DFT results

DFT (LDA) run on (La + V)-doped rutile TiO₂ (8-f.u. cell, Ti sites substituted with 1 La and 1 V), configuration: lowest energy found, geometry: stress-free, space group: P1, axes: ideal rutile with a ≤ b, single domain, 0 K, fixed strain (remark: the same calculation in r2SCAN+rVV10 missed its lab check; the rutile cell is partly reconstructed; the cell is polar, so this may be a frozen ferroelectric's response; undoped rutile TiO2 comes out much too soft) finished: avg. static dielectric constant κ = 34.9, static dielectric constant along a = 31.2, b-axis static dielectric constant = 31.9, static dielectric constant along c = 41.7
DFT-PBEsol run on tetragonal (P42/nmc) HfO2 with Si on 6.25% of the cation sites and uncompensated vacancies on 3.12% of the O sites, stress-free, one quasi-random Hf30Si2O62 cell (remark: the same calculation in r2SCAN+rVV10 missed its lab check; the tetragonal cell is distorted, and is tetragonal only on average; the cell is held, and may deform if free; functionals disagree widely) finished: one third of the trace of the static dielectric tensor at fixed strain = 105.8, lowest principal clamped static permittivity ε^S = 20.8, intermediate principal static dielectric constant at constant strain = 63.4, highest principal static k value at fixed strain = 233.2
DFT-PBEsol run on tetragonal (P42/nmc) Hf0.5Zr0.5O2, clamped to the polar phase's (011) plane at -3% biaxial strain, in its own lowest orientation, one quasi-random Hf16Zr16O64 cell (remark: the same calculation in r2SCAN+rVV10 missed its lab check; the tetragonal cell is distorted, and is tetragonal only on average) finished: one third of the trace of the static dielectric tensor at fixed strain = 19.5, out-of-plane static dielectric constant (constant strain, fourfold axis ~45° from the surface normal) = 15.6, lowest principal clamped static permittivity ε^S = 14.5, intermediate principal static dielectric constant at constant strain = 20.9, highest principal static k value at fixed strain = 23.1
DFT (r2SCAN) run on polar orthorhombic (Pca21) Hf0.5Zr0.5O2 with Y on 6.25% of the cation sites and Ta on 6.25% of the cation sites, (001) film at +2% biaxial strain, one quasi-random Hf14Zr14Y2Ta2O64 cell (remark: not checked against measurements) finished: one third of the trace of the static dielectric tensor at fixed strain = 27.8, out-of-plane static dielectric constant at fixed strain = 28.7, ⟨ε_∞⟩ = 4.85, clamped static relative permittivity along a (long axis) = 21.8, clamped static relative permittivity along b = 32.8, static dielectric constant along the polar c axis at fixed strain = 28.7
DFT (LDA) run on monoclinic (P21/c) HfO2 with N on 3.12% of the anion sites and compensating vacancies on 1.56% of the O sites, clamped to the polar phase's (111) plane at -2% biaxial strain, in its own lowest orientation, Hf32O61N2 cell (remark: not checked against measurements; the monoclinic phase is strongly distorted) finished: one third of the trace of the static dielectric tensor at fixed strain = 19.9, out-of-plane static dielectric constant at constant strain, long axis about 55° and twofold axis about 55° off the film normal, the normal lying in its acute angle = 20.4, ⟨ε_∞⟩ = 5.07, lowest principal clamped static permittivity ε^S = 15.2, intermediate principal static dielectric constant at constant strain = 19.9, highest principal static k value at fixed strain = 24.5
DFT-PBEsol run on HfO₂:Lu,Nb (12.5 and 12.5 cat%, respectively) in the monoclinic P21/c phase, cell and ions relaxed to zero stress, single Hf₂₄Lu₄Nb₄O₆₄ SQS cell finished: one third of the trace of the static dielectric tensor at fixed strain = 19.9, lowest principal clamped static permittivity ε^S = 16.0, intermediate principal static dielectric constant at constant strain = 20.6, highest principal static k value at fixed strain = 23.0
hybrid DFT (HSE06) run on O-deficient, Co-doped monoclinic Hf₀.₅Zr₀.₅O₂ (P21/c), 9.38% of cation sites holding Co and 4.69% of O sites empty for charge neutrality, cell and ions relaxed to zero stress, single Zr₁₅Hf₁₄Co₃O₆₁ SQS cell finished: one third of the trace of the static dielectric tensor at fixed strain = 17.3, lowest principal clamped static permittivity ε^S = 15.3, intermediate principal static dielectric constant at constant strain = 18.0, highest principal static k value at fixed strain = 18.6
DFT (r2SCAN) run on monoclinic (P21/c) Hf₀.₅Zr₀.₅O₂ where Y and Ga occupy 6.25% and 6.25% of the cation sites and compensating vacancies occupy 3.12% of the O sites, cell and ions relaxed to zero stress, single Hf₁₄Zr₁₄Y₂Ga₂O₆₂ SQS cell finished: one third of the trace of the static dielectric tensor at fixed strain = 19.1, lowest principal clamped static permittivity ε^S = 16.2, intermediate principal static dielectric constant at constant strain = 20.3, highest principal static k value at fixed strain = 20.8
DFT (r2SCAN) run on monoclinic (P21/c) ZrO₂ where Y and Sc occupy 6.25% and 6.25% of the cation sites and compensating vacancies occupy 3.12% of the O sites, cell and ions relaxed to zero stress, single Zr₂₈Y₂Sc₂O₆₂ SQS cell finished: one third of the trace of the static dielectric tensor at fixed strain = 19.5, lowest principal clamped static permittivity ε^S = 16.9, intermediate principal static dielectric constant at constant strain = 20.0, highest principal static k value at fixed strain = 21.5
r²SCAN+rVV10 run on Hf₀.₅Zr₀.₅O₂ (polar orthorhombic Pca2₁) doped with Gd on 6.25% of the cation sublattice and charge-balanced by vacancies on 1.56% of O sites, (001) film, biaxial strain ε = -3%, one quasi-random cation arrangement in a Hf₁₅Zr₁₅Gd₂O₆₃ cell (remark: not checked against measurements) finished: one third of the trace of the static dielectric tensor at fixed strain = 21.7, out-of-plane static dielectric constant at fixed strain = 25.3, ⟨ε_∞⟩ = 4.87, clamped static relative permittivity along a (long axis) = 18.3, clamped static relative permittivity along b = 21.5, static dielectric constant along the polar c axis at fixed strain = 25.3
r²SCAN+rVV10 run on tetragonal (P42/nmc) Hf₀.₅Zr₀.₅O₂ co-doped with La on 12.5% and Ce on 6.25% of the cation sites, with compensating vacancies on 3.12% of the O sites, cell and ions relaxed to zero stress, single Hf₁₃Zr₁₃La₄Ce₂O₆₂ SQS cell (remark: this method missed its lab check; the tetragonal cell is distorted, and is tetragonal only on average) finished: one third of the trace of the static dielectric tensor at fixed strain = 31.6, lowest principal clamped static permittivity ε^S = 25.0, intermediate principal static dielectric constant at constant strain = 33.3, highest principal static k value at fixed strain = 36.4
DFT-PBEsol run on perovskite modification of CaZrO₃, -2% biaxial strain in the (110) film plane, Pnma symmetry, pseudocubic axes a ≤ b, one domain, cell shape and volume fixed, 0 K (remark: not checked against measurements) finished: avg. static dielectric constant κ = 33.3, total (electronic + ionic) out-of-plane dielectric constant = 31.1, static dielectric constant along a = 30.6, b-axis static dielectric constant = 30.6, static dielectric constant along c = 38.5
DFT-PBEsol run on polar o-ZrO₂ co-doped on the cation sublattice with Ca (3.12%) and Ta (6.25%), cell and ions relaxed to zero stress, single Zr₂₉Ta₂CaO₆₄ SQS cell finished: one third of the trace of the static dielectric tensor at fixed strain = 26.6, clamped static relative permittivity along a (long axis) = 23.0, clamped static relative permittivity along b = 29.5, static dielectric constant along the polar c axis at fixed strain = 27.3
hybrid DFT (HSE06) run on tetragonal (P42/nmc) Hf₀.₅Zr₀.₅O₂ co-doped with Y on 12.5% and Ge on 6.25% of the cation sites, with compensating vacancies on 3.12% of the O sites, cell and ions relaxed to zero stress, single Hf₁₃Zr₁₃Y₄Ge₂O₆₂ SQS cell (remark: the same calculation in r2SCAN+rVV10 missed its lab check; the tetragonal cell is distorted, and is tetragonal only on average) finished: one third of the trace of the static dielectric tensor at fixed strain = 32.0, lowest principal clamped static permittivity ε^S = 23.6, intermediate principal static dielectric constant at constant strain = 33.0, highest principal static k value at fixed strain = 39.3
DFT (LDA) run on tetragonal (P42/nmc) ZrO2 with Ga on 12.5% of the cation sites and compensating vacancies on 3.12% of the O sites, clamped to the polar phase's (001) plane at 0% biaxial strain, in its own lowest orientation, one quasi-random Zr28Ga4O62 cell (remark: the same calculation in r2SCAN+rVV10 missed its lab check; the tetragonal cell is distorted, and is tetragonal only on average) finished: one third of the trace of the static dielectric tensor at fixed strain = 31.4, static relative permittivity perpendicular to the film plane, strain held fixed, 4-fold axis lying in the plane = 33.9, lowest principal clamped static permittivity ε^S = 24.2, intermediate principal static dielectric constant at constant strain = 33.2, highest principal static k value at fixed strain = 36.8
DFT (LDA) run on anatase TiO2 with 6 Ge for Ti in 8 formula units, one quasi-random cell, stress-free, space group C2/m, the ideal anatase cell's axes a ≤ b, single domain at 0 K and fixed strain (remark: the same calculation in r2SCAN+rVV10 missed its lab check) finished: avg. static dielectric constant κ = 14.0, static dielectric constant along a = 15.0, b-axis static dielectric constant = 16.1, static dielectric constant along c = 11.0
DFT (r2SCAN) run on P42/nmc tetragonal HfO₂, La on 6.25% of cation sites, compensating O vacancies on 1.56% of O sites, cell and ions relaxed to zero stress, single Hf₃₀La₂O₆₃ SQS cell (remark: the same calculation in r2SCAN+rVV10 missed its lab check; the tetragonal cell is distorted, and is tetragonal only on average) finished: one third of the trace of the static dielectric tensor at fixed strain = 33.8, lowest principal clamped static permittivity ε^S = 25.2, intermediate principal static dielectric constant at constant strain = 30.8, highest principal static k value at fixed strain = 45.3
DFT (LDA) run on polar orthorhombic (Pca21) ZrO2 with Ge on 6.25% of the cation sites, (111) film at -2% biaxial strain, one quasi-random Zr30Ge2O64 cell (remark: not checked against measurements) finished: one third of the trace of the static dielectric tensor at fixed strain = 26.0, out-of-plane static dielectric constant at fixed strain = 28.6, ⟨ε_∞⟩ = 5.45, clamped static relative permittivity along a (long axis) = 20.1, clamped static relative permittivity along b = 26.3, static dielectric constant along the polar c axis at fixed strain = 31.7
DFT-PBEsol run on rutile TiO₂–ZrO₂ with (001) superlattice ordering, 1 and 1 cation planes in turn, stress-free, space group Cmc21, the ideal rutile cell's axes a ≤ b, single domain at 0 K and fixed strain (remark: the same calculation in r2SCAN+rVV10 missed its lab check; the cell is polar, so this may be a frozen ferroelectric's response; undoped rutile TiO2 comes out much too soft) finished: avg. static dielectric constant κ = 42.3, total (electronic + ionic) out-of-plane dielectric constant = 42.5, static dielectric constant along a = 42.2, b-axis static dielectric constant = 42.2, static dielectric constant along c = 42.5
r²SCAN+rVV10 run on polar orthorhombic (Pca21) HfO2 with Gd on 6.25% of the cation sites and compensating vacancies on 1.56% of the O sites, (001) film at -1% biaxial strain, one quasi-random Hf30Gd2O63 cell (remark: not checked against measurements) finished: one third of the trace of the static dielectric tensor at fixed strain = 20.5, out-of-plane static dielectric constant at fixed strain = 21.9, ⟨ε_∞⟩ = 4.69, clamped static relative permittivity along a (long axis) = 18.2, clamped static relative permittivity along b = 21.4, static dielectric constant along the polar c axis at fixed strain = 21.9
r²SCAN+rVV10 run on tetragonal P42/nmc ZrO₂ with N occupying 3.12% of anion sites and compensating V_O on 1.56% of O sites, lattice-matched to the (001) plane of the polar phase at 0% biaxial strain, in its own lowest-energy orientation, Zr₃₂O₆₁N₂ supercell (remark: this method missed its lab check) finished: one third of the trace of the static dielectric tensor at fixed strain = 46.4, static relative permittivity perpendicular to the film plane, strain held fixed, 4-fold axis lying in the plane = 59.4, lowest principal clamped static permittivity ε^S = 19.4, intermediate principal static dielectric constant at constant strain = 55.1, highest principal static k value at fixed strain = 64.7
r²SCAN+rVV10 run on ZrO₂ (polar orthorhombic Pca2₁) doped with Ba on 3.12% of the cation sublattice and charge-balanced by vacancies on 1.56% of O sites, (001) film, biaxial strain ε = +2%, one quasi-random cation arrangement in a Zr₃₁BaO₆₃ cell (remark: not checked against measurements) finished: one third of the trace of the static dielectric tensor at fixed strain = 28.1, out-of-plane static dielectric constant at fixed strain = 29.9, ⟨ε_∞⟩ = 5.01, clamped static relative permittivity along a (long axis) = 23.2, clamped static relative permittivity along b = 31.0, static dielectric constant along the polar c axis at fixed strain = 29.9
hybrid DFT (HSE06) run on O-deficient, Al-doped monoclinic Hf₀.₅Zr₀.₅O₂ (P21/c), 12.5% of cation sites holding Al and 3.12% of O sites empty for charge neutrality, cell and ions relaxed to zero stress, single Hf₁₄Zr₁₄Al₄O₆₂ SQS cell finished: one third of the trace of the static dielectric tensor at fixed strain = 17.9, lowest principal clamped static permittivity ε^S = 15.3, intermediate principal static dielectric constant at constant strain = 19.0, highest principal static k value at fixed strain = 19.5
r²SCAN+rVV10 run on HfO₂:Al,Nb (3.12 and 3.12 cat%, respectively) in the monoclinic P21/c phase, cell and ions relaxed to zero stress, single Hf₃₀AlNbO₆₄ SQS cell finished: one third of the trace of the static dielectric tensor at fixed strain = 17.8, lowest principal clamped static permittivity ε^S = 14.6, intermediate principal static dielectric constant at constant strain = 18.6, highest principal static k value at fixed strain = 20.3
hybrid DFT (HSE06) run on polar orthorhombic (Pca21) HfO2 with Y on 3.12% of the cation sites and Nb on 3.12% of the cation sites, stress-free, one quasi-random Hf30YNbO64 cell finished: one third of the trace of the static dielectric tensor at fixed strain = 21.5, clamped static relative permittivity along a (long axis) = 18.9, clamped static relative permittivity along b = 23.3, static dielectric constant along the polar c axis at fixed strain = 22.2
DFT-PBEsol run on P42/nmc tetragonal ZrO₂, Zn on 3.12% of cation sites, compensating O vacancies on 1.56% of O sites, epitaxially strained to the (111) plane of the polar phase at +2% biaxial strain, in its own lowest-energy orientation, single Zr₃₁ZnO₆₃ SQS (remark: the same calculation in r2SCAN+rVV10 missed its lab check; the tetragonal cell is distorted, and is tetragonal only on average) finished: one third of the trace of the static dielectric tensor at fixed strain = 36.7, out-of-plane static dielectric constant (constant strain, fourfold axis ~55° from the surface normal) = 30.6, lowest principal clamped static permittivity ε^S = 21.9, intermediate principal static dielectric constant at constant strain = 38.2, highest principal static k value at fixed strain = 49.9
DFT-PBEsol run on perovskite SrHfO₃ supercell of 8 formula units with 1 Hf replaced by Ga and another 1 by Nb, lowest arrangement found, stress-free, space group P-1, pseudocubic axes a ≤ b ≤ c, single domain at 0 K and fixed strain (remark: the same calculation in r2SCAN+rVV10 missed its lab check) finished: avg. static dielectric constant κ = 35.8, static dielectric constant along a = 36.2, b-axis static dielectric constant = 33.9, static dielectric constant along c = 37.2
DFT (LDA) run on (La, Nb)-codoped t-Hf₀.₅Zr₀.₅O₂ (P42/nmc) with dopants on 12.5% and 12.5% of cation sites, respectively, cell and ions relaxed to zero stress, single Hf₁₂Zr₁₂La₄Nb₄O₆₄ SQS cell (remark: the same calculation in r2SCAN+rVV10 missed its lab check; the tetragonal cell is distorted, and is tetragonal only on average) finished: one third of the trace of the static dielectric tensor at fixed strain = 36.0, lowest principal clamped static permittivity ε^S = 26.2, intermediate principal static dielectric constant at constant strain = 40.6, highest principal static k value at fixed strain = 41.3
r²SCAN+rVV10 with PBEsol's Born charges and ε∞ run on Hf-doped rutile TiO₂ (1 Hf replacing Ti in 8 formula units), (001) film at +2% biaxial strain, space group C2, the ideal rutile cell's axes a ≤ b, single domain at 0 K and fixed strain (remark: this method missed its lab check; functionals disagree on how polar it is; the cell is polar, so this may be a frozen ferroelectric's response; undoped rutile TiO2 comes out much too soft) finished: avg. static dielectric constant κ = 213, total (electronic + ionic) out-of-plane dielectric constant = 188, static dielectric constant along a = 225, b-axis static dielectric constant = 225, static dielectric constant along c = 188
DFT (LDA) run on HfO₂:Y,Ta (12.5 and 12.5 cat%, respectively) in the monoclinic P21/c phase, cell and ions relaxed to zero stress, single Hf₂₄Y₄Ta₄O₆₄ SQS cell finished: one third of the trace of the static dielectric tensor at fixed strain = 18.4, lowest principal clamped static permittivity ε^S = 14.8, intermediate principal static dielectric constant at constant strain = 19.1, highest principal static k value at fixed strain = 21.2
DFT-PBEsol run on HfO₂ (polar orthorhombic Pca2₁) doped with Eu on 12.5% of the cation sublattice and charge-balanced by vacancies on 3.12% of O sites, cell and ions relaxed to zero stress, single Hf₂₈Eu₄O₆₂ SQS cell finished: one third of the trace of the static dielectric tensor at fixed strain = 23.8, clamped static relative permittivity along a (long axis) = 20.7, clamped static relative permittivity along b = 24.3, static dielectric constant along the polar c axis at fixed strain = 26.2
DFT-PBEsol run on monoclinic (P21/c) Hf₀.₅Zr₀.₅O₂ where Al and Gd occupy 6.25% and 6.25% of the cation sites and compensating vacancies occupy 3.12% of the O sites, cell and ions relaxed to zero stress, single Hf₁₄Zr₁₄Al₂Gd₂O₆₂ SQS cell (remark: a more distorted form of the stress-free monoclinic phase is lower) finished: one third of the trace of the static dielectric tensor at fixed strain = 19.8, lowest principal clamped static permittivity ε^S = 16.9, intermediate principal static dielectric constant at constant strain = 19.9, highest principal static k value at fixed strain = 22.8